{"compound": "one N atom replacing one O atom in amorphous In-Zn oxide (In:Zn atomic ratio 5:1)", "system": "at an O site originally bonded to Zn at 2.07 Å, In at 2.16 Å, In at 2.19 Å, In at 2.33 Å", "method": "HSE06 hybrid DFT", "remark": "a learned potential made the glass; not checked against measurements, and a related check on crystals missed; a single hole may be bound too weakly; one site in one model; includes a lasting rearrangement of the glass", "U_eff [eV]": -0.85}
{"compound": "amorphous gallium zinc oxide (Ga:Zn = 5:1 in atomic ratio) with interstitial oxygen", "system": "at a site where it rests at charge 0 as a peroxide ion, with O bonded to Ga at 1.84 Å, and O bonded to Ga at 1.87 Å, Ga at 1.93 Å", "method": "r2SCAN meta-GGA", "remark": "a learned potential made the glass; not checked against measurements, and a related check on crystals missed; a single hole may be bound too weakly; one site in one model; a lower form of another sort isn't counted", "U_eff [eV]": -0.39}
{"compound": "an interstitial O2 molecule in amorphous In-Ga-Zn oxide (In:Ga:Zn = 1:3:2)", "system": "at a site beside a void where it rests at charge 0 as a triplet O2 molecule, with O bonded to In at 2.39 Å, and O bonded to Zn at 2.41 Å", "method": "r2SCAN meta-GGA", "remark": "a learned potential made the glass; not checked against measurements, and a related check on crystals missed; one site in one model", "U_eff [eV]": 0.18}
{"compound": "Si vacancy near the interface of pseudomorphic Si₀.₅Ge₀.₅ on Si(001)", "system": "0.7 Å into the Si from interface 1, at a site bonded to 1 Ge + 3 Si", "method": "TASK", "remark": "one site in one model; a nearby site is lower; a lower state of another sort isn't counted; the same calculation in HSE06 missed its lab check", "effective electron correlation energy, U_eff, of the defect in charge state +1 [eV]": 0.06}
{"compound": "N_O in amorphous In-Ga-Zn-O (In:Ga:Zn = 1:1:4)", "system": "at an O site originally bonded to Zn at 1.97 Å, Zn at 1.97 Å, In at 2.08 Å, In at 2.48 Å", "method": "HSE06 hybrid DFT", "remark": "a learned potential made the glass; not checked against measurements, and a related check on crystals missed; a single hole may be bound too weakly; one site in one model", "U_eff [eV]": -0.32}
{"compound": "N on O's site in amorphous In-Ga-Zn oxide (In:Ga:Zn = 2:3:1)", "system": "at an O site originally bonded to Ga at 1.94 Å, Ga at 2.06 Å, In at 2.23 Å, In at 2.37 Å", "method": "HSE06 hybrid DFT", "remark": "a learned potential made the glass; not checked against measurements, and a related check on crystals missed; a single hole may be bound too weakly; one site in one model", "U_eff [eV]": -1.09}
{"compound": "N-vacancy defect near the interface of an amorphous Al₂O₃ film on amorphous Si₃N₄", "system": "0.2 Å into the amorphous Si3N4 from interface 2, at a site bonded to 2 Al + 2 Si", "method": "HISS", "remark": "one site in one model; the defect moves or rebonds away from this site; includes a wider rearrangement of the stack; not converged with the cell's size; the same calculation in HSE06 missed its lab check", "effective electron correlation energy, U_eff, of the defect in charge state +2 [eV]": -1.97}
{"compound": "N vacancy near the SiO₂/Si₃N₄ interface", "system": "0.7 Å into the amorphous Si3N4 from interface 1, at a site bonded to 3 Si", "method": "HSE06 hybrid DFT", "remark": "one site in one model; the defect moves or rebonds away from this site; this method missed its lab check", "effective electron correlation energy, U_eff, of the defect in charge state 0 [eV]": -0.66}
{"compound": "O-vacancy defect near the interface of an amorphous ZrO₂ film on amorphous Al₂O₃", "system": "5.7 Å into the amorphous ZrO2 from interface 1, at a site bonded to 3 Zr", "method": "HSE06 hybrid DFT", "remark": "one site in one model; a lower structure may be missing; this method missed its lab check", "effective electron correlation energy, U_eff, of the defect in charge state +1 [eV]": 0.24}
{"compound": "N on O's site in amorphous In-Ga-Zn oxide (In:Ga:Zn = 4:1:1)", "system": "at an O site originally bonded to Ga at 1.98 Å, In at 2.11 Å, In at 2.23 Å, In at 2.43 Å", "method": "HSE06 (relaxed in HSE06)", "remark": "a learned potential made the glass; not checked against measurements, and a related check on crystals missed; one site in one model", "U_eff [eV]": -0.18}
{"compound": "O vacancy near the interface of orthorhombic Hf₀.₅Zr₀.₅O₂(100) on amorphous SiO₂", "system": "5.7 Å into the orthorhombic Hf0.5Zr0.5O2 from interface 2, at a site bonded to 2 Hf + 1 Zr", "method": "TASK", "remark": "one site in one model; the same calculation in HSE06 missed its lab check", "effective electron correlation energy, U_eff, of the defect in charge state -1 [eV]": -0.15}
{"compound": "self-trapped holes (a peroxide at charge +2) in amorphous In-Ga oxide (In:Ga = 1:5)", "system": "on atoms within a few Å of an O site at the top of the valence band, originally bonded to Ga at 1.77 Å, Ga at 1.79 Å", "method": "HSE06 hybrid DFT", "remark": "a learned potential made the glass; not checked against measurements, and a related check on crystals missed; a single hole may be bound too weakly; one site in one model", "U_eff [eV]": -0.10}
{"compound": "interstitial H near the Al₂O₃/GaN(0001) interface", "system": "2.5 Å into the GaN from interface 1, the Ga face, (0001), of GaN against Al2O3, bonded to 1 N at charge +1, bonded to 2 Ga at charge -1", "method": "TASK", "remark": "one site in one model; its depth differs with its charge; the same calculation in HSE06 missed its lab check", "effective electron correlation energy, U_eff, of the defect in charge state 0 [eV]": -2.69}
{"compound": "O interstitial defect in amorphous InGaZnO₄, cooling rate = 3 K/ps", "system": "at a site where it rests at charge 0 as a peroxide ion, with O bonded to Ga at 1.92 Å, In at 2.22 Å, and O bonded to Ga at 1.94 Å, In at 2.14 Å", "method": "DD-PBE0", "remark": "a learned potential made the glass; not checked against measurements, and a related check on crystals missed; a single hole may be bound too weakly; one site in one model", "U_eff [eV]": -0.71}
{"compound": "O interstitial in amorphous In-Ga-Zn-O (In:Ga:Zn = 2:1:3)", "system": "at a site where it rests at charge 0 as a peroxide ion, with O bonded to In at 2.15 Å, In at 2.27 Å, and O bonded to Zn at 1.93 Å, Zn at 2.07 Å", "method": "HSE06 hybrid DFT", "remark": "a learned potential made the glass; not checked against measurements, and a related check on crystals missed; a single hole may be bound too weakly; one site in one model", "U_eff [eV]": -0.83}
{"compound": "N on O's site in amorphous In-Ga-Zn oxide (In:Ga:Zn = 3:1:1)", "system": "at an O site originally bonded to Zn at 1.96 Å, Zn at 2.06 Å, In at 2.08 Å, Zn at 2.14 Å", "method": "HISS", "remark": "a learned potential made the glass; not checked against measurements, and a related check on crystals missed; a single hole may be bound too weakly; one site in one model", "U_eff [eV]": 0.73}
{"compound": "interstitial H near the interface of amorphous Al2O3 on amorphous In3GaZn2O8", "system": "0.5 Å into the amorphous Al2O3 from interface 2, bonded to 1 O at charge +1, bonded to 1 In + 1 Zn at charge -1", "method": "r2SCAN meta-GGA", "remark": "one site in one model; its depth differs with its charge; the same calculation in HSE06 missed its lab check", "effective electron correlation energy, U_eff, of the defect in charge state 0 [eV]": -4.31}
{"compound": "C₃≡Si• centre near the nitrided SiO₂/4H-SiC interfaces on the polar faces", "system": "0.7 Å into the 4H-SiC from interface 1, the Si face, (0001), of 4H-SiC against nitrided SiO2", "method": "TASK", "remark": "one site in one model; the same calculation in HSE06 failed its lab check", "effective electron correlation energy, U_eff, of the defect in charge state 0 [eV]": 1.45}
{"compound": "O-vacancy defect near the interface of an amorphous Al₂O₃ film on amorphous InGaZnO₄", "system": "2.5 Å into the amorphous InGaZnO4 from interface 2, at a site bonded to 1 Ga + 2 In + 1 Zn", "method": "r2SCAN meta-GGA", "remark": "one site in one model; a nearby site is lower; a lower state of another sort isn't counted; not converged with the cell's size; a lower structure may be missing; the same calculation in HSE06 missed its lab check", "effective electron correlation energy, U_eff, of the defect in charge state +1 [eV]": -1.72}
{"compound": "O vacancy near the amorphous Al₂O₃/β-Ga₂O₃(-201) interface", "system": "0.7 Å into the amorphous Al2O3 from interface 2, at a site bonded to 2 Al + 2 Ga", "method": "HISS", "remark": "one site in one model; a lower structure may be missing; the same calculation in HSE06 missed its lab check", "effective electron correlation energy, U_eff, of the defect in charge state +1 [eV]": -0.21}
{"compound": "H interstitial near the interfaces of a HfO₂/SiO₂/Si(110) gate stack", "system": "2.7 Å into the amorphous SiO2 from interface 4, the lower (110) face of Si against SiO2, bonded to 1 O at charge +1, bonded to 1 H at charge -1", "method": "HISS", "remark": "one site in one model; the defect moves or rebonds away from this site; its depth differs with its charge; the same calculation in HSE06 missed its lab check", "effective electron correlation energy, U_eff, of the defect in charge state 0 [eV]": 0.07}
{"compound": "one N atom replacing one O atom in amorphous Ga-Zn oxide (Ga:Zn atomic ratio 1:1)", "system": "at an O site originally bonded to Ga at 1.83 Å, Ga at 1.88 Å, Zn at 1.99 Å", "method": "HSE06 (relaxed in HSE06)", "remark": "a learned potential made the glass; not checked against measurements, and a related check on crystals missed; one site in one model", "U_eff [eV]": 0.22}
{"compound": "N_O in amorphous In-Ga-Zn-O (In:Ga:Zn = 3:1:2)", "system": "at an O site originally bonded to Ga at 1.95 Å, In at 2.08 Å, In at 2.19 Å, In at 2.27 Å", "method": "HSE06 (relaxed in HSE06)", "remark": "a learned potential made the glass; not checked against measurements, and a related check on crystals missed; one site in one model", "U_eff [eV]": -0.91}
{"compound": "molecular O₂ trapped interstitially in an amorphous In/Ga/Zn oxide, In:Ga:Zn = 10:1:1", "system": "at a site beside a void where it rests at charge 0 as a triplet O2 molecule, with O bonded to no metal, and O bonded to no metal", "method": "HISS", "remark": "a learned potential made the glass; not checked against measurements, and a related check on crystals missed; one site in one model; includes a lasting rearrangement of the glass", "U_eff [eV]": 0.32}
{"compound": "N on O's site in amorphous In-Ga-Zn oxide (In:Ga:Zn = 5:1:3)", "system": "at an O site originally bonded to Zn at 1.99 Å, In at 2.05 Å, In at 2.09 Å", "method": "HSE06 hybrid DFT", "remark": "a learned potential made the glass; not checked against measurements, and a related check on crystals missed; a single hole may be bound too weakly; one site in one model", "U_eff [eV]": 1.27}
{"compound": "N_O defect in amorphous In₂O₃", "system": "at an O site originally bonded to In at 2.12 Å, In at 2.15 Å, In at 2.17 Å, In at 2.47 Å", "method": "r2SCAN meta-GGA", "remark": "a learned potential made the glass; not checked against measurements, and a related check on crystals missed; a single hole may be bound too weakly; one site in one model; includes a lasting rearrangement of the glass", "U_eff [eV]": -0.35}
{"compound": "N_O in amorphous In-Ga-Zn-O (In:Ga:Zn = 1:4:1)", "system": "at an O site originally bonded to Ga at 1.85 Å, Ga at 1.90 Å, Ga at 2.13 Å, Zn at 2.20 Å", "method": "HSE06 (relaxed in HSE06)", "remark": "a learned potential made the glass; not checked against measurements, and a related check on crystals missed; one site in one model; includes a lasting rearrangement of the glass", "U_eff [eV]": -0.55}
{"compound": "N on O's site in amorphous In-Ga oxide (In:Ga = 3:1)", "system": "at an O site originally bonded to Ga at 1.89 Å, Ga at 1.98 Å, In at 2.15 Å, In at 2.45 Å", "method": "HSE06 (relaxed in HSE06)", "remark": "a learned potential made the glass; not checked against measurements, and a related check on crystals missed; one site in one model", "U_eff [eV]": -0.81}
{"compound": "N_O in amorphous In-Ga-Zn-O (In:Ga:Zn = 3:2:1)", "system": "at an O site originally bonded to Ga at 1.86 Å, Ga at 1.95 Å, In at 2.15 Å", "method": "HSE06 (relaxed in HSE06)", "remark": "a learned potential made the glass; not checked against measurements, and a related check on crystals missed; one site in one model", "U_eff [eV]": 0.18}
{"compound": "a Ge vacancy near the interface of SiO2 on Si0.75Ge0.25(001) strained to Si", "system": "7.7 Å into the Si0.75Ge0.25 from interface 1, at a site bonded to 1 Ge + 3 Si", "method": "TASK", "remark": "one site in one model; not converged with the cell's size; the same calculation in HSE06 missed its lab check", "effective electron correlation energy, U_eff, of the defect in charge state 0 [eV]": 0.39, "effective electron correlation energy, U_eff, of the defect in charge state -1 [eV]": 0.30}
{"compound": "an interstitial O2 molecule in amorphous In-Zn oxide (In:Zn = 1:2)", "system": "at a site beside a void where it rests at charge 0 as a triplet O2 molecule, with O bonded to no metal, and O bonded to Zn at 2.34 Å, Zn at 2.44 Å", "method": "DD-PBE0", "remark": "a learned potential made the glass; not checked against measurements, and a related check on crystals missed; one site in one model; includes a lasting rearrangement of the glass", "U_eff [eV]": 0.43}
{"compound": "one N atom replacing one O atom in amorphous In-Zn oxide (In:Zn atomic ratio 2:1)", "system": "at an O site originally bonded to In at 2.11 Å, In at 2.14 Å, In at 2.16 Å, Zn at 2.39 Å", "method": "HSE06 (relaxed in HSE06)", "remark": "a learned potential made the glass; not checked against measurements, and a related check on crystals missed; one site in one model", "U_eff [eV]": 0.31}